Calculated properties

Compound	Symmetry	System	Method	Remark	Result
cubic ordered Mg0.25Zn0.75S	P-43m	As_S center, 1 in 16	HSE06	doubtful: it includes the strain energy of another functional's geometry	substitution energy 2.88 eV
trigonal molybdenum monophosphide	P3m1	Zr_Mo center, 1 in 18	r²SCAN	-	density of states within about 0.4 eV of the Fermi level 0.412 states/eV per atom
Sc2RuZn4	P4/nmm	Cu substituting for Zn, 1 in 16	BEEF-vdW	doubtful: it includes the strain energy of another functional's geometry	substitution energy 0.32 eV
trigonal W2Nb3TaC3	P3m1	Ta_W× center (site 1 of 2), 36-atom cell	r²SCAN	-	density of states within about 0.4 eV of the Fermi level 0.365 states/eV per atom
hexagonal Pd2YSi	P63/mmc	-	PBEsol	-	calculated band gap 0.00 eV
cubic PdSeS	P213	-	WC	-	density of states within about 0.4 eV of the Fermi level 0.595 states/eV per atom
tetragonal InCa4Sb	P4/mmm	P_Sb center, 1 in 4	r²SCAN	-	substitution energy 0.23 eV
rhombohedral ZnAg4Mg2Ba	R-3m	-	r2SCAN+SOC	-	density of states within about 0.2 eV of the Fermi level 0.431 states/eV per atom
NiSeO3	Pnma	(100) surface, 11.7 Å film	r2SCAN+rVV10	not the ground state	calculated band gap 1.68 eV
tetragonal MnSr2Te2F2	P-4m2	Sr_Mn× center, 28-atom cell, from the pure elements	r2SCAN+rVV10	-	formation energy -1.01 eV
monoclinic Mo2WSn2S10	Cm	-	r2SCAN+D3(BJ)	-	electron effective mass 1.37 m_e
CoNiGe	-	(10-10) film, about 11 Å thick (on the ordered crystal's own axes)	PBEsol	doubtful	magnetic moment 0.18 μB/atom
monoclinic CdAg2SiS3Te(010) surface	Cm	7.9 Å film	TM	doubtful: it includes the strain energy of another functional's geometry	surface energy 0.37 J/m2
orthorhombic gadolinium sesquitelluride(100) surface	Pnma	17.9 Å film	HSE06	doubtful: it includes the strain energy of another functional's geometry	surface energy 0.44 J/m2
rhombohedral AlPdSrBa(11-20) surface	R3m	11.0 Å film	r²SCAN	-	surface energy 0.57 J/m2
monoclinic Bi2RuO6	C2/m	Ge_Bi center (8-fold site), 1 in 8	BEEF-vdW	doubtful: it includes the strain energy of another functional's geometry	substitution energy -0.15 eV